DFT results

trigonal Mo4W5 (P-3m1, no. 164) | HSE06 | mean density of states in a window of roughly ±0.2 eV centred on EF 0.373 states/eV per atom
Nb3Fe (Fm-3m) | AM05+SOC | mean density of states in a window of roughly ±0.2 eV centred on EF 0.697 states/eV per atom
Ta2MoCo (P4/mmm) | HSE06 | mean density of states in a window of roughly ±0.2 eV centred on EF 0.524 states/eV per atom | average vF 3.795 10⁵ m/s
monoclinic Ir2CoNi (C2/m, no. 12), -0.75% uniaxial strain parallel to [100] | BLYP | mean density of states in a window of roughly ±0.2 eV centred on EF 1.398 states/eV per atom | average vF 3.303 10⁵ m/s | spin polarization around the Fermi energy -15.13 % | highest spin magnetic moment among all atomic sites 1.544 μB
rhombohedral PdAl4Si (R-3m, no. 166) | r2SCAN | mean density of states in a window of roughly ±0.2 eV centred on EF 0.293 states/eV per atom
Zr3TiN4 (Pmm2) | r2SCAN | mean density of states in a window of roughly ±0.2 eV centred on EF 0.281 states/eV per atom
orthorhombic Co3Ga2Ge (Cmmm, no. 65) | LDA | mean density of states in a window of roughly ±0.2 eV centred on EF 0.672 states/eV per atom | spin polarization around the Fermi energy 21.08 % | highest spin magnetic moment among all atomic sites 0.404 μB
NiAs-type TiSe (P63/mmc, no. 194), -1% (11-20) biaxial strain | LDA | mean density of states in a window of roughly ±0.2 eV centred on EF 0.686 states/eV per atom | average vF 2.306 10⁵ m/s | total energy per atom referenced to zero strain 2.522 meV per atom | mean biaxial stress (tension positive) -2.547 GPa
Pb2Fe2OS2F2 (I4/mmm), -2% biaxial strain in the (001) plane | r2SCAN (remark: doubtful: the run may have ended in a false, metastable or unconverged electronic or spin state) | mean density of states in a window of roughly ±0.2 eV centred on EF 0.222 states/eV per atom | spin polarization around the Fermi energy -99.00 %
trigonal Cd2B (P-3m1, no. 164), cell parameters taken from Mg2B | PBEsol | mean density of states in a window of roughly ±0.2 eV centred on EF 0.306 states/eV per atom | orientationally averaged unscreened plasma frequency 7.954 eV | in-plane Drude plasma frequency 8.317 eV | c-axis unscreened plasma energy 7.173 eV | directionally averaged resistivity–mean free path product 9.370 10⁻¹⁶ Ω m² | resistivity–mean free path product in the basal plane 8.628 10⁻¹⁶ Ω m²
Heusler Co2MnSb | PBEsol | mean density of states in a window of roughly ±0.2 eV centred on EF 0.756 states/eV per atom | average vF 2.669 10⁵ m/s | spin polarization around the Fermi energy -42.46 % | highest spin magnetic moment among all atomic sites 3.406 μB
orthorhombic Zr2AuZn (Pmm2, no. 25) | M11-L | mean density of states in a window of roughly ±0.2 eV centred on EF 0.958 states/eV per atom | average vF 2.689 10⁵ m/s
1T-MoTe2 | LDA | mean density of states in a window of roughly ±0.2 eV centred on EF 0.407 states/eV per atom | average vF 3.213 10⁵ m/s
hexagonal CdTe (P63/mmc, no. 194) | MS0 | mean density of states in a window of roughly ±0.2 eV centred on EF 0.237 states/eV per atom | average vF 4.524 10⁵ m/s
tetragonal MgNb2Ti (P4/mmm, no. 123), cell parameters taken from MgZr2Ti | HSE06 | mean density of states in a window of roughly ±0.2 eV centred on EF 1.108 states/eV per atom | average vF 2.405 10⁵ m/s
tetragonal Sc2AuIn (P4/mmm, no. 123), at a pressure of 1 GPa | r2SCAN | mean density of states in a window of roughly ±0.2 eV centred on EF 0.672 states/eV per atom
monoclinic SrRu2S4O2 (C2, no. 5), +2% (001) biaxial strain | MS1 | mean density of states in a window of roughly ±0.2 eV centred on EF 0.447 states/eV per atom
rhombohedral LuAuF6 (R-3, no. 148) | r2SCAN (remark: doubtful: it relaxed to a cell whose proportions differ from the given one's by over 8%) | mean density of states in a window of roughly ±0.2 eV centred on EF 1.050 states/eV per atom
V5Ge (Cmmm) | r2SCAN+SOC | mean density of states in a window of roughly ±0.2 eV centred on EF 0.822 states/eV per atom
trigonal Cu2Pt3 (P-3m1, no. 164), cell parameters taken from Cu2Al3 | LDA | mean density of states in a window of roughly ±0.2 eV centred on EF 1.402 states/eV per atom
cubic Rb2NaCaF6 (Fm-3m, no. 225), at a pressure of 3 GPa | optB88-vdW (remark: doubtful: a missing or small moment may come from starting with too little spin, or none) | mean density of states in a window of roughly ±0.2 eV centred on EF 1.954 states/eV per atom
hexagonal TiHf4AlC2 (P-6m2, no. 187) | TM | mean density of states in a window of roughly ±0.2 eV centred on EF 0.392 states/eV per atom
tetragonal Ir5Al4Ge (P4/mmm, no. 123) | v2-sregTM (remark: doubtful) | mean density of states in a window of roughly ±0.2 eV centred on EF 0.324 states/eV per atom
rhombohedral V2Nb5 (R-3m, no. 166) | r2SCAN | mean density of states in a window of roughly ±0.2 eV centred on EF 1.413 states/eV per atom